Computed values

Ba3Zn3N4 (C2) by DFT-r2SCAN => magnetic moment per atom 0.00 μB/atom
Ti2FeNi (Fm-3m) by DFT-r2SCAN => magnetic moment per atom 0.27 μB/atom
ZnGa2O2 (P6_3/mmc) by DFT-r2SCAN => magnetic moment per atom 0.00 μB/atom
BaGd2O4 (Pnma) by DFT-r2SCAN => magnetic moment per atom 0.00 μB/atom
La2FeGe4 (Amm2) by DFT-r2SCAN => magnetic moment per atom 0.00 μB/atom
VMo2N3 (Pmn2_1) by DFT-r2SCAN => magnetic moment per atom 0.00 μB/atom
Zn2Ru2O5 (Pca2_1) by DFT-r2SCAN => magnetic moment per atom 0.00 μB/atom
IrBe3 (Pmmn) by DFT-PBEsol => magnetic moment per atom 0.00 μB/atom
VTe2 (Pa-3) by r2SCAN+rVV10 => magnetic moment per atom 1.00 μB/atom
TlLaTe2 (R-3m) by r2SCAN+rVV10 => magnetic moment per atom 0.00 μB/atom
Fe2Ga2Te5 (P-4) by r2SCAN+rVV10 => magnetic moment per atom 0.00 μB/atom
Ba3Ni3As4 (C2) by DFT-r2SCAN => magnetic moment per atom 0.00 μB/atom
Mn5P2Te2 (P-3m1) by DFT-r2SCAN => magnetic moment per atom 0.00 μB/atom
Y4Sc6Zr4Rh9B22 (P6/mmm) by DFT-r2SCAN => magnetic moment per atom 0.00 μB/atom
Ta2CuB2 (C2/m) by DFT-r2SCAN => magnetic moment per atom 0.00 μB/atom
TaNbGe2As6 (C2/m) by r2SCAN+rVV10 => magnetic moment per atom 0.00 μB/atom
KPF6 (R-3) by DFT-r2SCAN => magnetic moment per atom 0.00 μB/atom
Mo3NH2 (P-6m2) by DFT-r2SCAN => magnetic moment per atom 0.00 μB/atom
CoFeNb2Te4 (P3m1) by DFT-r2SCAN => magnetic moment per atom 0.00 μB/atom
Sc6MnNi (Fm-3m) by DFT-r2SCAN => magnetic moment per atom 0.07 μB/atom
NiCuAg3 (Pbcm) by DFT-r2SCAN (remark: the magnetic order is undecided) => magnetic moment per atom 0.13 μB/atom
Li3Fe2O5 (C2/c) by r2SCAN+U => magnetic moment per atom 0.00 μB/atom
Ti2RuO5 (Pmmm) by r2SCAN+U (remark: the magnetic order is undecided) => magnetic moment per atom 0.18 μB/atom
Sn2VO4F (P2/m) by r2SCAN+rVV10 (remark: the magnetic order is undecided) => magnetic moment per atom 0.25 μB/atom
HfTi2O6 (Pca2_1) by DFT-r2SCAN => magnetic moment per atom 0.00 μB/atom
ScSbN (C2/m) by r2SCAN+rVV10 => magnetic moment per atom 0.00 μB/atom
BiGaZrO5 (C2) by r2SCAN+rVV10 => magnetic moment per atom 0.00 μB/atom
Sn2MoO4 (P2_1/c) by r2SCAN+rVV10 => magnetic moment per atom 0.00 μB/atom
YScO3 (P6_3/mmc) by DFT-r2SCAN => magnetic moment per atom 0.00 μB/atom
MgFeGe (Pnnm) by DFT-r2SCAN => magnetic moment per atom 0.00 μB/atom
MnInSi (Pnma) by DFT-r2SCAN => magnetic moment per atom 0.00 μB/atom
CoGa2 (P4/mmm) by DFT-r2SCAN => magnetic moment per atom 0.02 μB/atom